Simulation summary

According to ωB97M-V//ωB97X-D3(BJ), gaseous SiF2(NiPr2) (name: (diisopropylamido)difluorosilicon) has a Si 3s contribution to the orbital from which the electron is removed in vertical ionisation of 26 %, a N 2p contribution to the orbital from which the electron is removed in vertical ionisation of 26 %, a Si 3p contribution to the orbital from which the electron is removed in vertical ionisation of 25 %, a F 2p contribution to the orbital from which the electron is removed in vertical ionisation of 9 %, a C 2p contribution to the orbital from which the electron is removed in vertical ionisation of 6 % and a fraction of the vertically ionized orbital outside the occupied free-atom shells of 5 %. According to rev-vdW-DF2, the elementary step CH3CHCHCCH* + * → CH3CCHCCH* + H* on Mo(321) has a C-H bond length in the transition state (breaking bond) of 1.56 Å, a magnitude of the TS imaginary frequency with the slab atoms held fixed of 1030 cm⁻¹, a net Bader charge of the adsorbate at the transition state of -1.84 e and a ZPE(TS) − ZPE(reactant state) of -0.14 eV. At the r2SCAN with spin–orbit coupling level, BaIn in Cmcm, orthorhombic (r2SCAN cell and atomic positions, with b > a > c) shows an average Fermi velocity of 4.97 ×10⁵ m/s. According to r²SCAN, the 180° polarization domain wall on the (110) plane of orthorhombic HfO2 (space group No. 29, Pca2_1) (a twin that exchanges a and b, by the operation (b,-a,-c)) (remark: not checked against measurements) has a polarization jump across the domain wall, O kept within its cation tetrahedron of 104.2 μC/cm2.